Calculated properties

K₂TaNiSe₄ in No. 15 was studied in r²SCAN+rVV10, where its bulk modulus B equals 23 GPa.

Y₇In₃N₂ in No. 65 was studied in r²SCAN+rVV10, where its bulk modulus B equals 80 GPa.

Sc₁₆Co₂₄Ir₇Ag in No. 12 was studied in DFT (r2SCAN), where its bulk modulus B equals 153 GPa.

Within DFT (r2SCAN), ordered Cd₀.₈Zn₀.₂S in No. 36 is found to have a bulk modulus B of 63 GPa.

Within r²SCAN+rVV10, TlTa₂S₄ in No. 187 is found to have a bulk modulus B of 60 GPa.

Nd2W3O12 in Pbcn was studied in DFT (r2SCAN), where its bulk modulus B equals 35 GPa.

Within DFT (r2SCAN), HfV2O7 in Pa-3 is found to have a bulk modulus B of 79 GPa.

Within DFT (r2SCAN), CoNb₈Mo₃O₃₂ in No. 1 is found to have a bulk modulus B of 128 GPa.

Ba₂Sr₂As₂O in No. 139 was studied in r²SCAN+rVV10, where its bulk modulus B equals 49 GPa.

ScMgMo in No. 129 was studied in DFT (r2SCAN), where its bulk modulus B equals 74 GPa.

Within r²SCAN+rVV10, TmAgTe₂ in No. 164 is found to have a bulk modulus B of 57 GPa.

Within DFT (r2SCAN), W₂Mn₃Si in No. 194 is found to have a bulk modulus B of 253 GPa.